According to HSE06 on r2SCAN geometries, an O atom (bonded to 2 In and 1 Ga; 3.18 Å from the defect) at an O vacancy (charge +2; the missing O was bonded to 3 In and 1 Ga; nearest metals In at 2.1 Å, Ga at 2.3 Å, In at 2.5 Å, In at 3.0 Å and Ga at 3.3 Å) in am-InGaZnO4 (remark: such values missed their lab check; a learned potential made the glass; includes a lasting rearrangement of the glass) has a ¹⁷O quadrupolar coupling constant C_Q of 4.98 MHz.